At the HSE06 hybrid DFT level, monoclinic NbVCo2Ge2 in #6 shows a calculated width of the largest electronic gap close to E_F of 1.526 eV and a calculated gap between the highest occupied and lowest unoccupied levels of 1.526 eV.

According to HSE06 hybrid DFT, orthorhombic Pt2GeSi in #26 has a calculated VBM–CBM gap of 0.00 eV.

At the r2SCAN+D3(BJ) level, neutral antisite Ga on the Te sublattice (GaTe) (site 3 of 3) in triclinic SbGaTe3 in #2 (30-atom cell, from the pure elements) shows a ΔE_f of 0.76 eV.

According to r2SCAN meta-GGA, a (010) slab of monoclinic Ag2HgSiSe3Te in #8 (12.5 Å film) has a surface energy σ of 0.27 J/m^2.